Simulation summary

r2SCAN gives SrSnSeS [Cm, no. 8] (remark: doubtful: the cell and its end members may not have kept one structure) an energy of mixing from SrSnS2 and SrSnSe2 in the Cm structure of 7.567 meV/atom.
HSE06 gives Cs2KI3(11-20) [P-3m1, no. 164] (thickness t = 7.9 Å) an electron affinity of 1.51 eV.
HSE06 predicts that the neutral V_Ti defect (next to 4 Rh and 10 Ti) in Ti2Rh [Cmcm, no. 63] (36 atoms/cell) has a density of states within about 0.4 eV of the Fermi level of 0.578 states/eV per atom.
SG4 predicts that Sc3Pt2Ag3(10-10) [P-62m, no. 189] (thickness t = 18.8 Å) (remark: doubtful: it includes the strain energy of another functional's geometry) has a surface energy of 1.87 J/m2.
LDA gives K2MgZrSeS3 [Pm] (remark: doubtful: it includes the strain energy of another functional's geometry) an energy of formation of -1.55 eV/atom.
PBEsol predicts that Ta2MnFe(110) [P4/mmm, no. 123] (thickness t = 4.3 Å) has a work function of 4.51 eV.
r2SCAN+D4 predicts that CaSb [P6_3/mmc, no. 194] has an energy of formation of -1.10 eV/atom.
r2SCAN predicts that AlSnS2 [R-3m, no. 166] has a lattice constant a of 3.474 Å, a lattice constant c of 24.30 Å, a density of 4.114 g/cm³, a mean distance to the nearest neighbour of 2.481 Å and a shortest distance between two atoms of 2.393 Å.
PBEsol predicts that Co(0001) [P6/mmm, no. 191] (thickness t = 8.8 Å) has a net moment of 1.65 μB/atom.
r2SCAN gives MgAlGaSnAs4 [I-4, no. 82] a hole mass (harmonic mean over directions) of 0.203 m_e, a shear modulus (Hill average) of 33.50 GPa, a Young's modulus (Hill average) of 85.43 GPa, an energy of mixing from MgGa2SnAs4 and MgAl2SnAs4 in the I-42m structure of 1.310 meV/atom, a Poisson's ratio (Hill average) of 0.275 and a longitudinal speed of sound in a polycrystal of 4.918 km/s.
HSE06 gives CsCl-type TmAu a net moment of 0.79 μB/atom.
r2SCAN gives the (10-10) surface of Hf3PtAl3Ge2 [P-62m] (5.9 Å film) a surface energy of 1.40 J/m2.
HSE06+D3 predicts that a sheet of Mg2SeI2 [R-3m] (2 layers) has an ionization energy of 6.75 eV.
r2SCAN gives Ba8As4SeS [F-43m, no. 216] a hole mass (harmonic mean over directions) of 1.731 m_e and an energy of mixing from Ba4As2S and Ba4As2Se in the Fd-3m structure of 0.797 meV/atom.
PBEsol predicts that thoreaulite (Ta2SnO6) has an energy of formation of -2.58 eV/atom.
r2SCAN predicts that Sn3Ge7Si2 [C2, no. 5] has a lattice constant a of 5.843 Å, a lattice constant b of 17.64 Å and a lattice constant c of 5.842 Å.
ωB97X gives BaMnPtO6 [P312, no. 149] a largest spin moment on one atom of 2.850 μB.
PET-OMat-S (machine-learned potential) gives the Zn_Ga defect (site 2 of 5) in InGa5N5As [Cm, no. 8] (1 of 15 replaced) a substitution energy of 0.41 eV.
PET-OMAD-S (machine-learned potential) gives LiLaAg2P2 [P-3m1, no. 164] a lowest optical phonon at the zone centre (negative if imaginary) of 72.28 cm⁻¹.
r2SCAN gives YCo4Sn2Ge4(001) [I-42m, no. 121] (thickness t = 8.3 Å) a density of states within about 0.2 eV of the Fermi level of 0.570 states/eV per atom.
vdW-DF-cx predicts that a neutral Hf vacancy in HfAuAg [P4/nmm] (24-atom cell) has a density of states within about 0.4 eV of the Fermi level of 0.520 states/eV per atom.
r2SCAN+SOC predicts that the neutral V_Mg defect in MgAgF4 [P2_1/c, no. 14] (24 atoms/cell) (remark: doubtful: the average over energy may be far from the value at the Fermi level itself, and can even change the other way) has a density of states within about 0.4 eV of the Fermi level of 0.331 states/eV per atom.
HSE06 predicts that the neutral V_O defect (site 2 of 4) in Ba4Nb3O10 [I4/mmm, no. 139] (34-atom cell, μi = μi(pure element)) (remark: doubtful: it includes the strain energy of another functional's geometry) has a defect formation energy of 6.61 eV.
LDA gives the (10-10) surface of Hf3IrAu2Al3 [P-62m] (11.6 Å film) a work function of 3.60 eV.
optB88-vdW gives the Sn_In defect in MgAuIn [F-43m, no. 216] (1 of 16 replaced) (remark: doubtful) a density of states within about 0.4 eV of the Fermi level of 0.431 states/eV per atom.
HSE06 gives Ca2Ir2RuAu [C2/m, no. 12] a theoretical band gap of 0.00 eV.
HSE06 predicts that the Ca_Mg defect (next to 4 Mg and 12 Ni) in Mg3YNi8 [R3m, no. 160] (1 of 12 replaced) (remark: doubtful: it includes the strain energy of another functional's geometry) has a substitution energy of 0.05 eV.
r2SCAN gives the Mo_Sn defect in rutile SnO2 [P4_2/mnm, no. 136] (1 of 8 replaced) a lattice constant a of 4.752 Å, a lattice constant c of 3.211 Å, a mean distance from the doped site to its 6 nearest neighbours of 2.037 Å and a change in volume per atom of -0.473 %.
HSE06 gives the (110) surface of Ru2CoCuAl4 [P4mm] (8.4 Å film) a density of states within about 0.2 eV of the Fermi level of 0.283 states/eV per atom, a spin polarisation near the Fermi level of 9.41 % and a largest spin moment on one atom of 1.610 μB.
r2SCAN predicts that Hg3ZrSe2Br6(001) [P2_1/c, no. 14] (thickness t = 13.5 Å) has an ionization energy of 6.17 eV.
r2SCAN+D3(BJ) predicts that I substituting for Te in WMoSe3Te [P-3m1] (1 in 8) has a lattice constant a of 3.353 Å, a lattice constant c of 26.79 Å, a mean distance from the doped site to its 3 nearest neighbours of 2.778 Å and a change in volume per atom of 0.270 %.
r2SCAN predicts that the (100) surface of BiTeS2O [P4/nmm] (11.8 Å film) has a work function of 4.87 eV.